bare W(110), one impact of a neutral 25 eV Ar atom, incident along the normal, aimed at a point 0.1 Å from the middle of the widest gap between the top atoms, on a line that passes 1.57 Å from W at the top and 1.73 Å from W at the top, slab at 0 K, depths below the host's highest atom, negative above it
functional: r²SCAN molecular dynamics
remark: one trajectory, not a mean
gain in potential energy (at 1.2 fs): -0.02 eV
gain in potential energy (at 7.1 fs): 0.05 eV
gain in potential energy (at 13 fs): 0.49 eV
gain in potential energy (at 19.1 fs): 1.88 eV
gain in potential energy (at 25.4 fs): 5.61 eV
gain in potential energy (at 33 fs): 15.31 eV